Relaxed structures from a DFT study of HCHO adsorbed on Mo(110) precovered with 2.9 (CH3)3CN per nm²

They can include metastable forms and reference structures, such as a clean host or a free molecule. Learned potentials proposed many of the starting structures, and made any amorphous part.

A slab (C21H47Mo100N5O), relaxed in rev-vdW-DF2 with the first 50 atoms held:
174
Lattice="13.6343 0 0 -4.5448 12.8545 0 0 0 25" pbc="T T F"
Mo 0 0 6
Mo 2.727 0 6
Mo 5.454 0 6
Mo 8.181 0 6
Mo 10.907 0 6
Mo -0.909 2.571 6
Mo 1.818 2.571 6
Mo 4.545 2.571 6
Mo 7.272 2.571 6
Mo 9.998 2.571 6
Mo -1.818 5.142 6
Mo 0.909 5.142 6
Mo 3.636 5.142 6
Mo 6.363 5.142 6
Mo 9.089 5.142 6
Mo -2.727 7.713 6
Mo 0 7.713 6
Mo 2.727 7.713 6
Mo 5.454 7.713 6
Mo 8.181 7.713 6
Mo -3.636 10.284 6
Mo -0.909 10.284 6
Mo 1.818 10.284 6
Mo 4.545 10.284 6
Mo 7.272 10.284 6
Mo 0.909 1.286 8.226
Mo 3.636 1.286 8.226
Mo 6.363 1.286 8.226
Mo 9.089 1.286 8.226
Mo 11.816 1.286 8.226
Mo 0 3.856 8.226
Mo 2.727 3.856 8.226
Mo 5.454 3.856 8.226
Mo 8.181 3.856 8.226
Mo 10.907 3.856 8.226
Mo -0.909 6.427 8.226
Mo 1.818 6.427 8.226
Mo 4.545 6.427 8.226
Mo 7.272 6.427 8.226
Mo 9.999 6.427 8.226
Mo -1.818 8.998 8.226
Mo 0.909 8.998 8.226
Mo 3.636 8.998 8.226
Mo 6.363 8.998 8.226
Mo 9.089 8.998 8.226
Mo -2.727 11.569 8.226
Mo 0 11.569 8.226
Mo 2.727 11.569 8.226
Mo 5.454 11.569 8.226
Mo 8.181 11.569 8.226
Mo 6.392 5.125 10.408
Mo -1.813 5.155 10.384
Mo 2.699 7.702 10.429
Mo -3.642 10.314 10.438
Mo 1.838 10.279 10.437
Mo 3.632 12.822 10.438
Mo -1.83 12.853 10.447
Mo 10.909 0.017 10.465
Mo 13.615 0.014 10.493
Mo -0.905 2.585 10.485
Mo 1.822 2.581 10.455
Mo 4.54 2.571 10.479
Mo 7.284 2.562 10.481
Mo 10.004 2.56 10.451
Mo 0.892 5.14 10.459
Mo 3.641 5.142 10.459
Mo 9.101 5.13 10.462
Mo -2.727 7.712 10.462
Mo -0.001 7.724 10.456
Mo 5.46 7.704 10.48
Mo 8.174 7.718 10.456
Mo -0.892 10.276 10.451
Mo 4.564 10.269 10.476
Mo 7.245 10.284 10.471
Mo 0.898 12.851 10.466
Mo 4.521 6.412 12.533
Mo 6.438 1.224 12.616
Mo 0.004 3.85 12.6
Mo 5.49 3.848 12.62
Mo 8.208 3.822 12.631
Mo 2.682 3.872 12.639
Mo 10.962 3.965 12.608
Mo -0.943 6.42 12.622
Mo 1.872 6.396 12.584
Mo 7.271 6.374 12.626
Mo 9.969 6.452 12.614
Mo -1.818 9.025 12.634
Mo 3.613 8.984 12.63
Mo 9.133 9.021 12.57
Mo -2.653 11.559 12.597
Mo -0.01 11.591 12.579
Mo 2.668 11.585 12.589
Mo 9.034 1.212 12.657
Mo 0.869 1.278 12.656
Mo 3.656 1.324 12.673
Mo 11.683 1.361 12.672
Mo 6.369 8.942 12.722
Mo 0.927 8.974 12.653
Mo 5.481 11.538 12.689
Mo 8.179 11.623 12.669
N 9.992 2.626 13.884
N 4.085 2.985 13.94
N -0.459 7.99 13.932
N -3.956 12.447 13.943
N 4.936 9.937 13.965
O 7.183 7.577 14.327
C 8.617 7.609 14.322
H 8.941 8.673 14.599
H 9.025 6.997 15.147
H 5.981 4.517 15.206
H 2.659 10.709 15.164
H 7.798 3.341 15.252
H 8.911 4.748 15.292
H 4.412 5.356 15.344
H 1.498 6.784 15.338
H 3.341 8.191 15.34
H 2.586 0.631 15.362
C 9.899 2.802 15.38
C 4.241 3.179 15.417
C -0.391 7.874 15.419
C 4.674 9.921 15.438
C -3.837 12.401 15.432
H 6.039 1.959 15.52
H 11.349 4.42 15.465
H 0.059 5.733 15.459
H -1.768 11.734 15.499
H 3.897 11.947 15.503
H -2.244 6.739 15.557
H 1.225 9.307 15.636
H -3.605 10.258 15.608
H 8.335 10.803 15.578
H 12.431 0.517 15.711
H 8.635 1.081 15.712
H 0.178 1.639 15.666
H 12.063 2.812 15.696
C 8.729 3.739 15.695
H 2.337 4.192 15.667
C 4.995 4.491 15.702
H 5.052 7.788 15.661
H -2.452 8.503 15.721
H -0.398 10.033 15.711
H 10.373 0.704 15.759
H 4.549 1.045 15.826
C 0.498 6.683 15.804
C 3.567 10.931 15.756
C -2.375 12.589 15.838
H 2.227 2.435 15.883
C 11.186 3.429 15.924
C 4.251 8.511 15.875
H 6.304 11.292 15.852
C -0.158 0.655 16.028
C 9.619 1.452 16.04
C 5.045 2.008 16.001
C -1.801 7.654 15.982
C 0.2 9.159 16.007
H 6.73 9.56 16.014
C 9.337 11.04 15.953
C 2.859 3.309 16.072
C 5.945 10.308 16.192
H 8.57 3.822 16.783
H 5.158 4.609 16.786
H 3.291 10.904 16.823
H 0.638 6.633 16.896
H -2.279 12.682 16.933
H 11.115 3.56 17.016
H 4.039 8.494 16.957
H -0.12 0.649 17.129
H 9.605 1.549 17.138
H 5.195 2.137 17.085
H -1.769 7.559 17.079
H 0.234 9.106 17.107
H 9.316 11.031 17.055
H 2.966 3.438 17.161
H 5.751 10.361 17.275

A slab (C21H47Mo100N5O), relaxed in rev-vdW-DF2 with the first 50 atoms held:
174
Lattice="13.6343 0 0 -4.5448 12.8545 0 0 0 25" pbc="T T F"
Mo 0 0 6
Mo 2.727 0 6
Mo 5.454 0 6
Mo 8.181 0 6
Mo 10.907 0 6
Mo -0.909 2.571 6
Mo 1.818 2.571 6
Mo 4.545 2.571 6
Mo 7.272 2.571 6
Mo 9.998 2.571 6
Mo -1.818 5.142 6
Mo 0.909 5.142 6
Mo 3.636 5.142 6
Mo 6.363 5.142 6
Mo 9.089 5.142 6
Mo -2.727 7.713 6
Mo 0 7.713 6
Mo 2.727 7.713 6
Mo 5.454 7.713 6
Mo 8.181 7.713 6
Mo -3.636 10.284 6
Mo -0.909 10.284 6
Mo 1.818 10.284 6
Mo 4.545 10.284 6
Mo 7.272 10.284 6
Mo 0.909 1.286 8.226
Mo 3.636 1.286 8.226
Mo 6.363 1.286 8.226
Mo 9.089 1.286 8.226
Mo 11.816 1.286 8.226
Mo 0 3.856 8.226
Mo 2.727 3.856 8.226
Mo 5.454 3.856 8.226
Mo 8.181 3.856 8.226
Mo 10.907 3.856 8.226
Mo -0.909 6.427 8.226
Mo 1.818 6.427 8.226
Mo 4.545 6.427 8.226
Mo 7.272 6.427 8.226
Mo 9.999 6.427 8.226
Mo -1.818 8.998 8.226
Mo 0.909 8.998 8.226
Mo 3.636 8.998 8.226
Mo 6.363 8.998 8.226
Mo 9.089 8.998 8.226
Mo -2.727 11.569 8.226
Mo 0 11.569 8.226
Mo 2.727 11.569 8.226
Mo 5.454 11.569 8.226
Mo 8.181 11.569 8.226
Mo 7.289 2.55 10.447
Mo 1.806 2.586 10.414
Mo -1.817 5.139 10.409
Mo 6.354 5.13 10.443
Mo 2.723 7.702 10.446
Mo 8.161 7.718 10.448
Mo -3.636 10.322 10.426
Mo 0.919 12.847 10.441
Mo 2.721 0.016 10.462
Mo 10.923 0.001 10.459
Mo 13.629 0.004 10.48
Mo -0.902 2.583 10.475
Mo 4.534 2.571 10.457
Mo 10 2.562 10.47
Mo 0.895 5.128 10.476
Mo 3.634 5.145 10.476
Mo 9.097 5.131 10.459
Mo 0 7.716 10.472
Mo 5.45 7.725 10.466
Mo 10.903 7.707 10.462
Mo -0.889 10.28 10.452
Mo 1.846 10.274 10.453
Mo 4.554 10.281 10.478
Mo 7.253 10.285 10.461
Mo 3.654 12.823 10.451
Mo 3.652 1.286 12.565
Mo 6.382 1.267 12.564
Mo 11.812 1.282 12.593
Mo 5.508 3.8 12.6
Mo 0 3.861 12.608
Mo 8.148 3.884 12.633
Mo 10.92 3.89 12.644
Mo 1.809 6.431 12.582
Mo 4.473 6.365 12.646
Mo 7.292 6.4 12.611
Mo 9.964 6.447 12.618
Mo -1.858 9.034 12.621
Mo 6.369 8.951 12.645
Mo 9.141 9.028 12.572
Mo -2.678 11.57 12.615
Mo 0.015 11.56 12.561
Mo 2.711 11.575 12.622
Mo 0.945 1.327 12.66
Mo 9.112 1.302 12.652
Mo 2.721 3.823 12.668
Mo -0.96 6.408 12.653
Mo 0.879 8.958 12.673
Mo 3.617 8.952 12.665
Mo 5.479 11.563 12.682
Mo 8.197 11.603 12.687
N 9.519 2.971 13.942
N 4.084 10.582 13.931
N -3.981 12.548 13.949
N 4.203 4.679 13.952
N -0.597 8.033 13.952
O 7.113 7.698 14.277
C 8.54 7.685 14.324
H 8.899 8.754 14.584
H 8.893 7.079 15.172
H 11.05 1.373 15.422
H 1.494 1.782 15.449
H 5.258 2.622 15.437
C 9.597 2.987 15.432
C 4.276 4.577 15.442
C -0.676 7.959 15.445
H 3.127 8.559 15.432
C 4.04 10.545 15.427
H -2.401 10.958 15.44
C -3.83 12.602 15.439
H -1.643 12.571 15.439
H 3.485 2.545 15.502
H 11.763 3.009 15.539
H 6.426 4.894 15.489
H 10.353 5.021 15.523
H -0.627 5.778 15.536
H 10.958 7.138 15.505
H -2.639 8.92 15.542
H 1.894 10.938 15.451
H 8.576 4.901 15.647
H 0.967 6.564 15.55
H 4.896 8.558 15.648
H 5.433 12.203 15.615
H 2.893 12.389 15.602
H 8.492 1.14 15.663
H -0.266 1.682 15.672
H 7.47 2.594 15.678
H 2.122 4.678 15.702
H 5.482 6.385 15.673
H -0.278 10.089 15.671
H 6.19 10.588 15.693
H 2.958 6.259 15.753
H 1.159 9.043 15.79
H 8.67 10.771 15.752
C -2.485 11.982 15.837
H 7.7 12.266 15.819
C 0.686 1.201 15.923
C 10.927 2.375 15.874
C 4.363 3.103 15.864
C 9.524 4.43 15.946
C 5.519 5.32 15.945
C -0.062 6.644 15.921
C -2.136 8.009 15.901
C 3.968 9.091 15.908
C 2.813 11.335 15.901
C 8.433 2.18 16.011
C 5.31 11.176 15.994
C 3.026 5.202 16.053
C 0.097 9.128 16.052
C 8.666 11.82 16.092
H -2.394 11.935 16.935
H 0.826 1.245 17.016
H 10.978 2.27 16.97
H 4.406 3.021 16.962
H 9.599 4.451 17.045
H 5.599 5.237 17.041
H -0.043 6.594 17.022
H -2.192 7.987 17.002
H 3.833 9.047 17.001
H 2.719 11.289 16.998
H 8.463 2.184 17.112
H 5.272 11.212 17.096
H 3.055 5.155 17.154
H 0.013 9.125 17.151
H 8.758 11.833 17.19

A slab (C21H47Mo100N5O), relaxed in rev-vdW-DF2 with the first 50 atoms held:
174
Lattice="13.6343 0 0 -4.5448 12.8545 0 0 0 25" pbc="T T F"
Mo 0 0 6
Mo 2.727 0 6
Mo 5.454 0 6
Mo 8.181 0 6
Mo 10.907 0 6
Mo -0.909 2.571 6
Mo 1.818 2.571 6
Mo 4.545 2.571 6
Mo 7.272 2.571 6
Mo 9.998 2.571 6
Mo -1.818 5.142 6
Mo 0.909 5.142 6
Mo 3.636 5.142 6
Mo 6.363 5.142 6
Mo 9.089 5.142 6
Mo -2.727 7.713 6
Mo 0 7.713 6
Mo 2.727 7.713 6
Mo 5.454 7.713 6
Mo 8.181 7.713 6
Mo -3.636 10.284 6
Mo -0.909 10.284 6
Mo 1.818 10.284 6
Mo 4.545 10.284 6
Mo 7.272 10.284 6
Mo 0.909 1.286 8.226
Mo 3.636 1.286 8.226
Mo 6.363 1.286 8.226
Mo 9.089 1.286 8.226
Mo 11.816 1.286 8.226
Mo 0 3.856 8.226
Mo 2.727 3.856 8.226
Mo 5.454 3.856 8.226
Mo 8.181 3.856 8.226
Mo 10.907 3.856 8.226
Mo -0.909 6.427 8.226
Mo 1.818 6.427 8.226
Mo 4.545 6.427 8.226
Mo 7.272 6.427 8.226
Mo 9.999 6.427 8.226
Mo -1.818 8.998 8.226
Mo 0.909 8.998 8.226
Mo 3.636 8.998 8.226
Mo 6.363 8.998 8.226
Mo 9.089 8.998 8.226
Mo -2.727 11.569 8.226
Mo 0 11.569 8.226
Mo 2.727 11.569 8.226
Mo 5.454 11.569 8.226
Mo 8.181 11.569 8.226
Mo 9.99 2.55 10.39
Mo 1.801 2.555 10.381
Mo -1.81 5.133 10.445
Mo 6.349 5.126 10.443
Mo 3.637 5.154 10.441
Mo 5.495 7.727 10.435
Mo -3.626 10.29 10.436
Mo 1.841 10.274 10.402
Mo 7.291 10.266 10.448
Mo 2.725 0.007 10.454
Mo 8.176 0.012 10.474
Mo -0.905 2.567 10.472
Mo 4.526 2.577 10.458
Mo 7.259 2.577 10.474
Mo 0.894 5.141 10.503
Mo 9.087 5.144 10.472
Mo -2.707 7.712 10.491
Mo 0.014 7.728 10.482
Mo 2.747 7.712 10.476
Mo 8.202 7.71 10.482
Mo -0.891 10.283 10.459
Mo 4.546 10.285 10.462
Mo 0.918 12.848 10.468
Mo 6.363 12.843 10.48
Mo 9.076 12.849 10.466
Mo 10.842 3.778 12.547
Mo 0.902 1.298 12.63
Mo 3.61 1.27 12.584
Mo 6.32 1.333 12.648
Mo 9.08 1.252 12.648
Mo 11.752 1.281 12.636
Mo 2.663 3.737 12.601
Mo 0.017 3.882 12.646
Mo 5.419 3.896 12.635
Mo 8.135 3.885 12.572
Mo 1.974 6.365 12.645
Mo 4.63 6.473 12.622
Mo 0.948 8.984 12.634
Mo 3.647 9.005 12.583
Mo 6.376 9.019 12.64
Mo -2.676 11.516 12.567
Mo 5.525 11.506 12.584
Mo 0.02 11.581 12.56
Mo 2.714 11.551 12.644
Mo 10.14 6.336 12.666
Mo 7.317 6.44 12.667
Mo -1.833 9.034 12.66
Mo 9.125 8.995 12.67
Mo 8.225 11.59 12.678
Mo -0.835 6.499 12.758
N 7.66 0.326 13.923
N 13.171 0.412 13.949
N 3.615 5.098 13.861
N 7.758 8.041 13.955
N -0.457 8.226 14.018
O -0.829 5.035 14.299
C 11.366 5.062 14.332
H 11.005 3.99 14.576
H 11.013 5.63 15.208
H 1.683 9.333 15.33
H -0.446 10.662 15.309
C 7.734 0.279 15.415
C 13.288 0.472 15.439
H 0.125 2.605 15.444
H 4.114 2.857 15.439
H 5.536 3.941 15.364
C 3.61 4.98 15.364
C 7.801 8.052 15.45
H 4.897 11.778 15.363
H 1.829 0.687 15.485
H 9.515 1.544 15.502
H 1.834 3.736 15.463
H 1.48 5.471 15.525
H 9.95 8.3 15.549
C -0.326 8.487 15.492
H 9.06 9.833 15.545
H -2.022 9.869 15.527
H -3.286 11.853 15.463
H 7.977 2.436 15.634
H 7.083 5.98 15.563
H 3.59 7.146 15.626
H 1.641 7.58 15.642
H 5.633 8.325 15.586
H 6.561 9.826 15.647
H 3.331 10.96 15.558
H 1.205 12.261 15.643
H 5.767 1.186 15.67
H 12.033 2.24 15.656
H 8.838 6.153 15.686
H 5.196 6.398 15.677
H 7.778 11.398 15.7
C 4.519 3.819 15.788
C -0.964 9.841 15.832
C 3.909 11.851 15.849
H 6.676 12.788 15.798
C 1.051 0.005 15.867
C 8.497 1.51 15.928
C -0.583 1.91 15.918
C 2.19 4.7 15.859
C 1.155 8.535 15.881
C 9.048 8.801 15.927
C 6.313 0.285 15.993
C 4.15 6.268 15.976
C 7.881 6.613 15.979
C 6.553 8.777 15.974
H -0.56 6.41 16.123
H -2.079 7.351 16.11
C 7.678 12.428 16.067
C -1.004 7.394 16.325
H 4.616 3.787 16.886
H -0.908 10.028 16.917
H 4.06 11.833 16.941
H 8.581 1.484 17.026
H -0.464 1.974 17.012
H 2.167 4.657 16.96
H 1.267 8.723 16.961
H 9.093 8.831 17.029
H -3.416 12.815 16.965
H 6.346 0.271 17.094
H 4.107 6.232 17.076
H 7.808 6.597 17.079
H 6.524 8.755 17.076
H 7.768 12.42 17.165
H -0.887 7.621 17.396
